Simulation summary

Formula, Symmetry, System, Theory, Remark, Result
4H-SiC, P63mc, "Si on C's site next to vanadium (V, which isn't a vacancy) on Si's site, 4H polytype, charge 0, Cs but nearly C3v symmetry, atom: the defect's Si, with 3 Si and 1 V as neighbours", DFT (r2SCAN), -, "single-atom (Einstein) wavenumber (stiffest axis, with all other atoms held) 477 cm-1; single-atom (Einstein) wavenumber (middle axis, with all other atoms held) 468 cm-1; single-atom (Einstein) wavenumber (softest axis, with all other atoms held) 464 cm-1"
Si in-diffusion at Al/Ru-terminated RuAl(110), -, "silicon at 1.3 atoms/nm², surface-to-subsurface, from the lowest-energy surface site to the lowest-energy site 2.15–4.3 Å deep", r2SCAN+rVV10 + harmonic transition-state theory on rescaled rev-vdW-DF2 geometries and vibrations, not checked against measurements; the slab may have a lower magnetic state; the saddle leads to a state with a displaced host atom, log10 of the rate constant in s⁻¹ (200 °C) -42.6; log10 of the rate constant in s⁻¹ (300 °C) -33.0; log10 of the rate constant in s⁻¹ (400 °C) -26.3
clean monoclinic HfO₂(1̄11) surface, -, "surface O atom (bonded to H and 2 Hf; 0.1 Å above the adsorbate-free surface's top heavy atom) beside reacted benzotriazole (split into C6H4N3 (on Hf) and H (on O)), adsorbed at a surface density of 0.76 × 10¹⁴ per cm²", r2SCAN on r2SCAN+rVV10 geometries, other products may be lower, "Bader charge of O (ground state) -1.29 e; Bader charge of O (with the core hole, counting its charge) -0.96 e"
reaction Cu(acac)2* + H* → Cu(acac)* + Hacac* on Al/Cu-terminated η2-CuAl(001) (axes b < c < a), -, "Hacac: acetylacetone (enol), acac: acetylacetonate", RPBE//rev-vdW-DF2, this method puts whole depositions too far uphill, reaction energy (each species adsorbed separately) -0.43 eV
hydroxylated hexagonal La₂O₃(0001) (10.0 OH/nm²), -, "C atom (in C6H16N2Zr; bonded to 3 H and C; one of 2 alike) of the adsorbed product of the step O-H* + O-Zr(NEtMe)3* → (O)2Zr(NEtMe)2* + HNEtMe (earlier: Zr(NEtMe)4 binds at O-H and loses NEtMe as HNEtMe), adsorbed at a surface density of 0.83 × 10¹⁴ per cm²", r2SCAN on r2SCAN+rVV10 geometries, "one of several forms of this termination; the surface is metastable, as it has a lower form; the product may have lower forms; a little less sure, as it converged slowly", "Bader charge of C (with the core hole, counting its charge) -1.09 e; adsorbate's gain of Bader electrons with the core hole (which overstates the charge transfer) 0.11"
a-In–Ga–Zn–O with cation ratio In:Ga:Zn = 4:1:1, -, "12 O atoms (those within 4 Å of the defect) at an O vacancy (charge 0; the missing O was bonded to 4 In; nearest metals In at 1.6 Å, In at 1.9 Å, In at 2.0 Å, In at 2.7 Å and In at 3.6 Å)", DFT (r2SCAN), not checked against measurements; a learned potential made the glass, mean initial-state O 1s binding-energy shift (relative to the same atoms without the defect) 0.09 eV
K atom inserted into amorphous Sc₂O₃, -, "+1 charge state, Fermi level at the middle of the gap, averaged over supercells using the most stable site in each", r2SCAN+rVV10 on r2SCAN geometries, not checked against measurements; a learned potential made the glass, solution energy (against bulk K) -0.96 eV; solution energy (against a free K atom) -1.88 eV
"TS2 (aqueous W–O cleavage by HF₂⁻, WO₂(OH)-OWO₂OH cluster model of WO₃)", -, "4 further explicit waters, etchant at 1 mol/L, a path on which the metal first binds the new group; at this point: W-F forms", ωB97M-V/SMD//B3LYP-D4, -, W-O Wiberg bond order (bond to the leaving group) 0.80; intrinsic atomic orbital charge on the central W 2.11 e; intrinsic atomic orbital charge on the leaving O -0.83 e
α-quartz SiO2, P3221, "Mg on Si's site next to P on Si's site, in its lowest form at each charge", HSEsol, not checked against measurements, "relaxation volume (charge -1, Fermi level at the valence band top) 9.6 Å³; relaxation volume (charge -1, Fermi level at the conduction band bottom) -7.1 Å³; slope of the formation energy with tensile biaxial strain in the (001) plane (charge -1, Fermi level at the valence band top) -49 meV/%; slope of the formation energy with tensile strain under uniaxial stress along [100] (charge -1, Fermi level at the valence band top, minimum over orientations) -51 meV/%; slope of the formation energy with tensile strain under uniaxial stress along [100] (charge -1, Fermi level at the valence band top, maximum over orientations) 24 meV/%"
(Mn_Ti–V_O) defect associate at the 180° domain wall lying in the (100) plane of tetragonal BaTiO₃, -, "a = a(SrTiO₃), b = b(SrTiO₃), q = 0, (0.5, 0.5, 0.5) + (0.5, 0.5, 0) in non-polar parent-cell units, 65 Å² of wall per defect", r2SCAN on r2SCAN+rVV10 geometries, not checked against measurements; one structure has almost no gap; the defect partly reverses its neighbours, binding energy to the wall (positive if they attract) 0.053 eV; size of its energy difference between the two domains 0.001 eV
zinc-blende Si₀.₅Ge₀.₅, -, "Ir atom occupying a Si lattice site (Ir_Si), an ordered alloy, charge 0, spin 1/2, about C3v symmetry, nucleus: Ir with 4 Ge at 2.38 to 2.39 Å, part of the defect and with the most spin", r2SCAN on HSE06 geometries, "transition-metal guests' couplings missed their lab check; the orbital term is left out, and may be large; the isotropic part lacks core polarization; in a test radical the isotropic part was over 25% off the all-electron value", axial ¹⁹³Ir hyperfine coupling b (A∥ = a + 2b) 22.4 MHz
"GaEt3 adsorbed on fluorinated bixbyite Y2O3(111), with 3.1 bridging F per nm²", -, "coverage 0.52 per nm², intact", rev-vdW-DF2//r2SCAN+rVV10, not checked against measurements, adsorption energy (negative if bound) -1.54 eV
bare TiO₂ anatase (101) surface, -, "C atom (bonded to H and 2 C) of intact adsorbed hexafluoroacetylacetone (enol), adsorbed at a surface density of 0.86 × 10¹⁴ per cm²", PBEsol ΔSCF on r2SCAN+rVV10 geometries, "not checked against measurements; at best metastable, as a reacted form is lower", core-level C 1s binding-energy shift (relative to C bonded to H and 2 C in gaseous Hhfac) -2.02 eV
ordered AlSb₀.₅As₀.₅, "P4̄m2, tetragonal", "F atom occupying a Sb lattice site (F_Sb), ordered structure, atoms exchanged with the bulk elements", hybrid DFT (HSE06), not checked against measurements, formation energy with Fermi level in mid gap -2.42 eV; most stable charge with Fermi level in mid gap 0.00 e; formation energy with Fermi level at valence band top (charge +2) -2.88 eV; formation energy with Fermi level at valence band top (charge 0) -2.42 eV
LaAlO₃ with an amorphous structure, -, "reaction La-O + CH3OH → La-OCH3 + H-O of one molecule with one La-O bond, at one 2.79 Å bond picked for a low transition state, with the attacked La bonded to 6 O, and the leaving O to 4 La at angles of 87°, 127° and 130° to the bond, in the product", r2SCAN+rVV10, a learned potential made the glass; other bonds change too; the molecule falls apart with no barrier; the attacked bond doesn't fully break, distance from the attacked La to the leaving O 3.09 Å; distance from the attacked La to the molecule's O 2.65 Å; distance from the molecule's O to the transferred H 1.71 Å; distance from the leaving O to the transferred H 0.98 Å
reaction AlH2(Cp)* → AlH(Cp)* + H* on Al/Cu-terminated θ-CuAl2(101), -, -, rev-vdW-DF2, this method missed its lab check; an earlier saddle may be higher, activation barrier from the adsorbed reactant 0.07 eV; energy of the transition state relative to the gas-phase reactant -1.47 eV